Computed values

dried a-SiO2 with strained, exposed Si atoms and 1.4 free OH groups per nm², O atom (bonded to C, and to Si of the surface) of intact adsorbed acetic acid, coverage 0.69 × 10¹⁴ cm⁻² by r2SCAN+rVV10 (remark: one small patch, and a learned potential made the glass; the surface is metastable, as it has a lower form; at best metastable, as a reacted form is lower) => internuclear distance of the oxygen-carbon bond 1.27 Å, bond length between adsorbate O and surface Si 1.79 Å, height z (z = 0 at the top heavy atom of the adsorbate-free surface) 0.1 Å